DFT results

| Crystal | Space group | System | Method | Remark | Result | measured |
|---|---|---|---|---|---|---|
| nickel palladium oxide NiPdO3 | No. 65 | (310) face | r²SCAN | perhaps lowered by a distortion | surface formation energy 1.12 J m-2 | - |
| Ac2W2O7 | I41/a | - | r²SCAN+U | - | largest site-resolved magnetic moment 1.02 μB; saturation magnetization 0.29 T; ferromagnetic stabilization energy relative to the lowest competing magnetic order 15 meV per magnetic atom | - |
| strontium molybdenum oxide Sr4Mo4O11 | No. 32 | - | r²SCAN | - | V/N 15.1 Å3/atom | - |
| scandium gallium nitride Sc2GaN3 | No. 10 | - | r²SCAN | - | calculated band-gap energy 1.10 eV | - |
| magnesium molybdenum selenide Mg2MoSe3 | No. 1 | - | r²SCAN+rVV10 | - | calculated smallest direct gap 1.50 eV | - |
| rhenium | No. 167 | - | r²SCAN | - | density ρ 20.49 g/cm3; cohesive energy per atom 7.35 eV per atom; density of states at the Fermi energy 0.895 per eV per atom | Re (P63/mmc): density 21.03 g/cm³ (293 K); Re (hexagonal, P63/mmc): cohesive energy 8.03 eV per atom |
| iridium molybdenum telluride IrMo3Te5 | No. 2 | - | r²SCAN+rVV10 | - | V/N 27.3 Å3/atom | - |
| gadolinium tin oxide Gd2SnO4 | No. 11 | - | r²SCAN+rVV10 | - | net magnetic moment μ 0.00 μ_B/atom | - |
| tellurium trioxide | No. 2 | - | r²SCAN | - | enthalpy of formation -0.69 eV per atom | TeO3 (R-3c): formation enthalpy -352 kJ/mol |
| lithium calcium nickel nitride LiCa2NiN2 | No. 136 | double counting: following, bands: r2scan, kelvin: 600 | r²SCAN+DMFT at 600 K | - | proportion of states on the magnetic ions at the poorer edge of the DMFT band gap, defined as 0 if the gap is absent or set by a broad band 43 % | - |
| scandium aluminum oxide Sc3Al5O12 | No. 230 | - | r²SCAN | - | enthalpy of formation -3.49 eV per atom | - |
| LT-lithium cobalt oxide | - | - | r²SCAN+U | - | net magnetic moment μ 0.00 μ_B/atom | - |
| rubidium mercury phosphide Rb2HgP | No. 166 | - | HSE06 | - | calculated band-gap energy 0.00 eV | - |
| LiCa3RuO6 | R-3c | - | HSE06 | - | largest site-resolved magnetic moment 1.62 μB; saturation magnetization 0.00 T; ferromagnetic stabilization energy relative to the lowest competing magnetic order -21.1 meV per magnetic atom | - |
| Zn3AsON3 | No. 8 | - | AFQMC on the volume (with the RPA's size correction) | - | volume from auxiliary-field quantum Monte Carlo 11.69 Å3/atom; relative AFQMC correction to the equilibrium volume 0.8 %; bulk modulus from auxiliary-field quantum Monte Carlo 151 GPa | - |
| aluminum orthoborate | No. 60 | - | r²SCAN | - | enthalpy of formation -2.90 eV per atom | - |
| yttrium zinc tantalum nitride Y2Zn2TaN5 | No. 36 | - | r²SCAN | - | density ρ 6.58 g/cm3; decomposition energy (negative if stable) 192 meV per atom; cohesive energy per atom 5.31 eV per atom | - |
| copper beryllium telluride Cu3BeTe4 | No. 121 | - | r²SCAN+rVV10 | - | density ρ 6.16 g/cm3; decomposition energy (negative if stable) 47 meV per atom; cohesive energy per atom 3.41 eV per atom; density of states at the Fermi energy 0.51 per eV per atom | - |
| rubidium manganese iodide Rb7Mn2I11 | No. 146 | - | r²SCAN+U+rVV10 | the magnetic order is undecided | largest site-resolved magnetic moment 4.65 μB; saturation magnetization 0.00 T; ferromagnetic stabilization energy relative to the lowest competing magnetic order 0.0 meV per magnetic atom | - |
| Mn-Co-Ir compound Mn4CoIr3 | No. 194 | - | r²SCAN | - | shear elastic modulus 98 GPa; Young's modulus (Y) 249 GPa | - |
| Be3B2C | No. 62 | - | r²SCAN | - | enthalpy of formation -0.10 eV per atom | - |
| LaCmAu2 | No. 57 | - | r²SCAN | - | largest site-resolved magnetic moment 6.93 μB; saturation magnetization 0.00 T; absolute value of the spin polarization at EF 0.00 %; ferromagnetic stabilization energy relative to the lowest competing magnetic order -37 meV per magnetic atom | - |
| Ti4CrMnInSb | Pmm2 | (001) surface | r²SCAN | - | surface formation energy 1.37 J m-2 | - |
| Fe-Ga-Sn compound FeGa2Sn | No. 56 | - | r²SCAN | - | largest site-resolved magnetic moment 1.20 μB; saturation magnetization 0.00 T; ferromagnetic stabilization energy relative to the lowest competing magnetic order -81 meV per magnetic atom | - |
| W3CrPt8 | Pmmm | double counting: fixed, bands: r2scan, kelvin: 600 | r²SCAN+DMFT at 600 K with a fixed double counting | - | proportion of states on the magnetic ions at the poorer edge of the DMFT band gap, defined as 0 if the gap is absent or set by a broad band 0.00 % | - |
| tin niobium telluride Sn3NbTe5 | No. 63 | - | r²SCAN+rVV10 | - | largest site-resolved magnetic moment 1.52 μB; saturation magnetization 0.00 T; absolute value of the spin polarization at EF 0.00 %; ferromagnetic stabilization energy relative to the lowest competing magnetic order -174 meV per magnetic atom | - |
| 6R-calcium digermanide | - | - | r²SCAN | - | enthalpy of formation -0.56 eV per atom | - |
| actinium iron phosphide AcFe5P3 | No. 63 | - | r²SCAN | - | calculated band-gap energy 0.00 eV | - |
| yttrium zinc molybdenum oxide YZn2MoO6 | No. 86 | - | r²SCAN | the magnetic order is undecided | largest site-resolved magnetic moment 0.51 μB; saturation magnetization 0.11 T; ferromagnetic stabilization energy relative to the lowest competing magnetic order 0.0 meV per magnetic atom | - |
| Hf2Zr2CN3 | No. 166 | (01-18) face | r²SCAN | - | E_vac − EF 2.37 eV | - |
| barium calcium oxide Ba2Ca3O5 | No. 139 | - | r²SCAN | - | net magnetic moment μ 0.00 μ_B/atom | - |
| Co2GeSi | No. 4 | (001) face, NM calculation | r²SCAN | - | surface formation energy 1.71 J m-2 | - |